Simulation summary

C4GePb5 (R3m); PET-OMAD-S (machine-learned potential); lowest optical phonon at the zone centre (negative if imaginary): 23.10 cm⁻¹
Mg2O3Zn (Immm), -2.4% (010) biaxial strain; GGA-PBEsol; lowest optical phonon at the zone centre (negative if imaginary): 185.6 cm⁻¹; mean electronic relative permittivity: 3.721
Co3P4Rh3Sc (Pm); PET-OMat-S (machine-learned potential); lowest optical phonon at the zone centre (negative if imaginary): 57.31 cm⁻¹
GeSb4SnTe8 (P1); SevenNet-l3i5+D3(BJ) (machine-learned potential); lowest optical phonon at the zone centre (negative if imaginary): 26.71 cm⁻¹
AsGa3PSb (Cm); PET-OMat-S+D3(BJ) (machine-learned potential); lowest optical phonon at the zone centre (negative if imaginary): 43.22 cm⁻¹
zinc-blende GeSi, +1.2% (110) biaxial strain; Tersoff (force field); lowest optical phonon at the zone centre (negative if imaginary): 432.6 cm⁻¹
tetragonal BaO3Ti (P4mm); GGA-PBE; lowest optical phonon at the zone centre (negative if imaginary): -129.8 cm⁻¹
AlN2Y (C2/m); r2SCAN meta-GGA; lowest optical phonon at the zone centre (negative if imaginary): -71.63 cm⁻¹